Simulation summary

- Cl2 adsorbed on α-cristobalite SiO2(101) with 4.9 × 10¹⁴ single silanols per cm², coverage 0.61 per nm², intact: HSE06-D3//r2SCAN+rVV10 (remark: the same calculation in r2SCAN+rVV10 missed its lab check) adsorption energy (negative if bound) -0.34 eV